Calculated properties

BiK4Rb2Sb [P-6m2], cesium-on-rubidium substitution (Cs_Rb) (next to 3 Bi and 6 K), on 1 of 6 sublattice sites by r²SCAN => substitutional energy 0.13 eV
PaO2 [Fm-3m], (111) surface, 12.5 Å film by r²SCAN => average DOS within approximately ±0.2 eV of the Fermi level 0.903 states/eV per atom
potassium nickel trichloride [C2/m] by HSE (remark: doubtful: the run may have ended in a false, metastable or unconverged electronic or spin state) => largest local magnetic moment (spin contribution) 1.492 μ_B
Au2La3Mg3Pd (10-10) [P-62m], 13.4 Å thick by HSE => theoretical energy gap 0.00 eV
PPt6Y2 [C2/m], neutral interstitial phosphorus (P_i), 36 atoms per supercell by r²SCAN => maximum host-atom displacement Δr_max 0.358 Å
Sn3Ge2Si7 [Cm], Al substituting for Sn (next to 3 Si and 1 Sn), 16.7% Al by GGA-PBEsol => average DOS within approximately ±0.4 eV of the Fermi level 0.123 states/eV per atom
honeycomb layered Co2Na3O6Sb by HISS (remark: doubtful: the result may owe much to the strain of another method's geometry) => theoretical energy gap 4.41 eV
AcHO2 [P21/m], (100) surface, 17.3 Å film by r2SCAN+D3(BJ)-ATM => conduction band minimum below the vacuum level 1.13 eV
AgPt2Zr [I4/mmm], iridium-on-platinum substitution (Ir_Pt), on 1 of 16 sublattice sites by r2SCAN+SOC => average DOS within approximately ±0.4 eV of the Fermi level 0.364 states/eV per atom
InNH5OF4 [P-1], neutral F vacancy (site 4 of 4), 24-atom cell by GW (G₀W₀@r2SCAN) => theoretical largest spacing between adjacent energy levels near the Fermi level 3.754 eV, theoretical HOMO-LUMO energy gap ΔE_HL 2.765 eV
Ti6Al2O [P-3m1], (0001) surface, 9.3 Å film by SCAN => workfunction 4.53 eV
Al4MnNi2 [R-3m], copper-on-nickel substitution (Cu_Ni), on 1 of 8 sublattice sites by r²SCAN (remark: doubtful: it includes the strain energy of another functional's geometry) => substitutional energy 1.12 eV